Calculated properties

The (100) surface plane of Ag7Au3 (C2/m, monoclinic) (7.9 Å thick film) was studied in v2-sregTM, where its work function Φ equals 4.33 eV.
The (001) surface plane of TiNdGe (P4/nmm, tetragonal) (7.8 Å thick film) was studied in DFT-r2SCAN, where its work function Φ equals 2.31 eV.
Within DFT-r2SCAN, the (110) surface plane of RhIr2La4 (C2/m, monoclinic) (12.2 Å thick film) is found to have a work function Φ of 2.55 eV.
The (001) surface plane of Ni7PdFe4 (P-1, triclinic) (18.4 Å thick film) was studied in DFT-HSE06, where its work function Φ equals 4.85 eV.
Within r²SCAN+SOC, the (010) surface of W7Ag (Cmmm) (8.9 Å film) is found to have a work function Φ of 4.75 eV.
Within SOGGA, a (101) film of Sr2Ag (about 10 Å thick, with Ba for the outermost Sr) is found to have a work function Φ of 2.36 eV.
The (001) surface of KAgF3 (Pnma) (12.0 Å film) was studied in DFT-r2SCAN (remark: doubtful: the cells may differ in a second way, such as a distortion that only some of them made, so their differences needn't come from the stated change), where its work function Φ equals 6.26 eV.
The (10-10) surface plane of CaC6 (R-3m, rhombohedral) (3.7 Å thick film) was studied in r²SCAN+D3(BJ), where its work function Φ equals 4.58 eV.
The (110) surface plane of RhYGe (Pnma, orthorhombic) (9.1 Å thick film) was studied in DFT-HSE06, where its work function Φ equals 3.55 eV.
The (100) surface of CaRhSi (P4/nmm) (8.2 Å film) was studied in HISS (remark: doubtful), where its work function Φ equals 3.51 eV.
The (010) surface plane of NiIrY2 (Amm2, orthorhombic) (3.9 Å thick film) was studied in HSE12s, where its work function Φ equals 2.94 eV.
The (110) surface plane of NiRuSc2 (P4/mmm, tetragonal) (6.7 Å thick film) was studied in DFT-HSE06, where its work function Φ equals 3.97 eV.
The (010) surface plane of NiRhY4 (C2/c, monoclinic) (13.1 Å thick film) was studied in DFT-PBEsol, where its work function Φ equals 2.98 eV.
Within vdW-DF3-opt2, the (11-20) surface of Mg6Pd2Cu (P-3m1) (9.1 Å film) is found to have a work function Φ of 4.01 eV.
Within HISS, the (110) surface plane of SnCu2Sc2 (Cmmm, orthorhombic) (3.9 Å thick film) is found to have a work function Φ of 3.40 eV.
Within DFT (LDA), the (100) surface of AgAl3 (P4/nmm) (7.2 Å film) is found to have a work function Φ of 4.33 eV.
A thin film exposing the (10-11) face of Sn5Pt2 (thickness ~8 Å, Ga replacing the outermost Sn atoms) was studied in SG4, where its work function Φ equals 4.06 eV.
Within DFT-HSE06, the (100) surface plane of Zn2Co5Mn (I4/mmm, tetragonal) (10.0 Å thick film) (remark: doubtful) is found to have a work function Φ of 4.50 eV.
A two-dimensional crystal of MoTaS2Se2 (Pmc21, orthorhombic) (4-layer) was studied in optB88-vdW (remark: doubtful), where its work function Φ equals 5.93 eV.
The (100) surface plane of BiSr3S4 (I4/mmm, tetragonal) (15.0 Å thick film) was studied in DFT-PBEsol (remark: doubtful), where its work function Φ equals 2.21 eV.
The (001) surface plane of Cr2ScTe4 (C2/m, monoclinic) (12.2 Å thick film) was studied in DFT-PBEsol, where its work function Φ equals 4.96 eV.
The (100) surface of SmNi2B2C (I4/mmm) (5.4 Å film) was studied in DFT-HSE06, where its work function Φ equals 3.61 eV.
Within DFT (LDA), a two-dimensional crystal of TaZr3Se8 (R-3m, rhombohedral) (layer number N = 1) (remark: doubtful) is found to have a work function Φ of 5.29 eV.
The (100) surface of SrPt2InSb (P21/m) (9.4 Å film) was studied in DFT-HSE06, where its work function Φ equals 3.87 eV.
Within DFT-r2SCAN, the (100) surface of TiVW (P4/nmm) (7.7 Å film) is found to have a work function Φ of 3.66 eV.
Within DFT-HSE06, the (100) surface plane of CoLa4Te2 (I4/mmm, tetragonal) (9.7 Å thick film) is found to have a work function Φ of 2.58 eV.
The (100) surface of RhNi3 (I4/mmm) (5.3 Å film) was studied in HSEsol (remark: doubtful), where its work function Φ equals 4.49 eV.
Within DFT-PBEsol, the (10-10) surface plane of Cu2Ti (P63/mmc, hexagonal) (8.3 Å thick film) is found to have a work function Φ of 4.06 eV.
The (100) surface plane of CoRhSrSi2 (I-4m2, tetragonal) (6.0 Å thick film) was studied in DFT-PBEsol, where its work function Φ equals 3.78 eV.
Within DFT-HSE06, the (10-10) surface plane of AlInPt4Y2 (P-3m1, trigonal) (3.8 Å thick film) (remark: doubtful) is found to have a work function Φ of 3.63 eV.
The (10-11) surface plane of AgPt2Mg6 (P-3m1, trigonal) (10.8 Å thick film) was studied in DFT-HSE06, where its work function Φ equals 3.70 eV.
A thin film exposing the (100) face of HfGe2 (thickness ~8 Å, Pb replacing the outermost Ge atoms) was studied in optB88-vdW, where its work function Φ equals 4.38 eV.